When β-FeB in Pnma (+2.4% biaxial strain in the (001) plane) is calculated with PBE (remark: doubtful), the energy difference ΔE with respect to the unstrained lattice is 13.69 meV per atom.